Simulation summary

PBEsol ΔSCF on r2SCAN+rVV10 geometries predicts that a Mo atom (bonded to 6 F, and to O of the surface) of intact adsorbed MoF6 on pristine wurtzite ZnO(10-10) (coverage 0.75 per nm²) (remark: not checked against measurements; at best metastable, as a reacted form is lower; a bond of the surface opens; less sure, as electrons probably drifted into a level that the hole pulls down; less sure for a transition metal in a compound) has an E_B(Mo 3d5/2) − E_B(Mo 3d5/2 of Mo bonded to 6 F in gas-phase MoF6) of -4.50 eV.